{"formula": "reactant complex of the gas-phase reaction CH3CH2OH + Si(OH)3(Si(OH)3) → SiH(OH)3 + Si(OH)3(OCH2CH3)", "case": "singlet; second reactant: a molecular model of an oxygen vacancy, which is an Si-Si bond; surface modeled: silica", "xc": "PBE0-D3(BJ)//ωB97X-D3(BJ)", "remark": "not checked against measurements", "H − H(separated reactants) at 298 K [kJ mol⁻¹]": -48.1}
{"formula": "Ta", "sg": "Im-3m", "case": "Ta migration by the vacancy mechanism, self-diffusion", "xc": "r2SCAN meta-GGA", "defect relaxation volume in the ground state [Å^3]": -7.5, "transition-state relaxation volume [Å^3]": -7.2}
{"formula": "amorphous SiO₂ film with Ru(0001) top and bottom electrodes and 1.1 × 10¹⁴ cm⁻² of extra oxygen", "case": "O atom (bonded to 1 Si at 1.61 Å and 1 Ru at 1.99 Å with an angle of 121°; 2.0 Å into the amorphous SiO2 from the electrode's outer plane) in a stack", "xc": "LAK ΔSCF on r²SCAN geometries", "remark": "atoms' shifts narrowly missed their lab check; one small model of the interface; the shift's zero is unsure by a few tenths of an eV", "O 1s binding energy shift relative to the average in amorphous SiO₂ at 3 to 5.5 Å from the metal [eV]": -2.82}
{"formula": "InGaZnO₄ (space group R3m) doped with 1.4×10²¹ cm⁻³ Zr on 11.1% of the Ga sites", "case": "Ga/Zn layer-ordered crystal, periodic neutral dopants, pristine r2SCAN cell, no SOC", "xc": "TASK on r²SCAN geometries", "remark": "not checked against measurements", "average energy above the valence band maximum of the Zr d level in the conduction band [eV]": 5.58, "Zr d-band minimum in the conduction band (relative to E_V) [eV]": 5.25, "upper edge of the Zr d level in the conduction band relative to the VBM [eV]": 5.95, "fractional occupancy f of the Zr d resonance in the conduction band [%]": 0.0, "weight on the Zr site of the Zr d level in the CB [%]": 61}
{"formula": "cleavage of the Y-O bond in Y(OH)₂(H₂O)-OSi(OH)₃ (a model cluster for Y silicate) by aqueous HF", "case": "3 additional explicit water molecules, 1 M etchant, pathway in which the metal first binds the incoming group", "xc": "r²SCAN-D4/SMD//B3LYP-D4", "remark": "this method missed its lab check; the change with temperature is unreliable; the metal has fewer neighbors than in many solids, so may react far more easily than its film; the metal may hold too few waters; ωB97M-V's barriers on metals are below measured ones; forms with a further bridge, which can be much lower, were left out", "log10 of the pseudo-first-order Eyring rate constant per bond in s⁻¹ at 80 °C and 1 mol/L etchant": 7.0}
{"formula": "oxygen interstitial (O_i) in a-In-Ga-Zn-O with In:Ga:Zn = 3:1:1", "case": "site with a peroxo group for q = 0, binding Ga (1.97 Å) and In (2.19 Å) through one O, Zn (2.01 Å) and In (2.20 Å) through the other", "xc": "HSE06 hybrid DFT", "remark": "a learned potential made the glass; not checked against measurements, and a related check on crystals missed; a single hole may be bound too weakly; one site in one model; a lower form of another sort isn't counted", "(1-/0) charge transition level below the CBM [eV]": -0.33, "(2-/1-) charge transition level below the CBM [eV]": 1.08, "acceptor ionization energy (1-/0) [eV]": 2.32, "(2-/1-) charge transition level above the VBM [eV]": 0.92}
{"formula": "otherwise H-covered 4H-SiC(11-20)", "case": "reaction PH3(g) → PH2* + H* (dissociative adsorption; PH2 goes to the Si atom and H to the C atom) at two bonded surface atoms (bare Si and bare C), 1.07 nm² cell", "xc": "RPBE//r²SCAN+rVV10", "remark": "not checked against measurements", "adsorption energy before reaction, E(adsorbed) − E(separated) [eV]": -0.23, "E(product) − E(separated reactants) [eV]": -2.26}
{"formula": "gas-phase reaction PH2(NHtBu) → PH + tBuNH2", "xc": "r²SCAN-D4//PBE0-D3(BJ)", "remark": "not checked against measurements; the products need a change of spin", "H_TS − H_reactants at 298 K, single step [kJ mol⁻¹]": 212.0}